r2SCAN+rVV10 gives ordered Sb2Se0.75S2.25 [P-1, no. 2] an RMS atomic displacement (S, a axis, 298 K) of 0.111 Å, a u_rms(S) along b at 298 K of 0.120 Å and a S c-axis RMS displacement at 298 K of 0.124 Å. r2SCAN+rVV10 gives Sr2ZnP2 [Ibam] an RMS atomic displacement (Sr, a axis, 298 K) of 0.105 Å, a u_rms(Sr) along b at 298 K of 0.098 Å, a Sr c-axis RMS displacement at 298 K of 0.101 Å, an RMS atomic displacement (Zn, a axis, 298 K) of 0.097 Å, a u_rms(Zn) along b at 298 K of 0.104 Å and a Zn c-axis RMS displacement at 298 K of 0.096 Å.